Q: What does DFT (r2SCAN) give for trigonal ordered Ba0.5Ca0.5AuIn(0001) (P-3m1) (terminated by half a plane of Ba over AuIn)?
A: The work function is 1.69 eV.

Q: What does r²SCAN with HSE06 band edges give for Mg replacing Ga in hexagonal Ga2S3 (Wyckoff site 6a, (x, y, z) = (0.01, 0.33, 0), atomic chemical potentials minimizing the defect formation energy)?
A: The formation energy with Fermi level in mid gap is 0.40 eV.

Task: estimate the r²SCAN with HSE06 band edges result for an O vacancy in orthorhombic NaTa3O8 (Ibam) (Wyckoff position 16k (0.19, 0.36, 0.3), at the defect's most favourable chemical potential limit) (remark: further charges may be stable).
Answer: formation energy with Fermi level at valence band top (charge +2) -6.35 eV

Task: estimate the r²SCAN+rVV10 result for Ca2NiSi (R3m).
Answer: volume 26.0 Å³/atom

Task: estimate the hybrid DFT (HSE06) result for hexagonal Sr4OCl6(11-20) (P6_3mc) (terminated by Cl (out of SrCl2) over SrCl (out of SrCl2) and Sr2OCl2, from the bulk band edges).
Answer: electron affinity 1.24 eV

Task: estimate the DFT (r2SCAN) result for monoclinic BiScO4(010) (P2/c) (terminated by 2 O over Sc).
Answer: filled surface states above valence top 0.16 eV and tensile surface stress averaged over directions 1.3 N/m

Q: What does DFT (r2SCAN) give for the (10-10) surface of GdNiZn (P-62m) (ending in Gd over Ni)?
A: The outer atoms move out from slab middle (Gd) is -0.17 Å.

Task: estimate the DFT (r2SCAN) result for Si replacing Hf paired with a Hf vacancy in m-HfO2 (remark: the host may rearrange around Si_Hf–v_Hf(0); Si_Hf–v_Hf can rearrange into a lower defect).
Answer: transition level above valence band (0/-3) 0.85 eV

Q: What does DFT (r2SCAN) give for the (100) surface of TiIr (P4/mmm) (ending in Ti over Ir and, on the other side, ending in Ir over Ti)?
A: The mean surface energy is 2.79 J/m² and the mean tensile surface stress averaged over directions is 1.3 N/m.

Task: estimate the hybrid DFT (HSE06) result for B replacing Ga paired with a Ga vacancy in hexagonal GaN (remark: B_Ga–v_Ga can rearrange into a lower defect).
Answer: net spin moment (charge -1) 2 μB, net spin moment (charge -2) 1 μB and net spin moment (charge -3) 0 μB

Task: estimate the hybrid DFT (HSE06) result for a statistically disordered mixed crystal of Cu2ZnSi0.25Ge0.75Te4 (I-42m).
Answer: calculated band gap with spin-orbit coupling 0.37 eV, calculated least direct gap 0.65 eV and calculated gap bowing 0.22 eV

Q: What does r²SCAN with HSE06 band edges give for Li replacing Mg in monoclinic Cu2MgSiSeS3 (Cm) (at the chemical potential limit most favorable to the defect)?
A: The formation energy with Fermi level at valence band top (charge 0) is 0.76 eV and the formation energy with Fermi level at valence band top (charge -1) is 0.93 eV.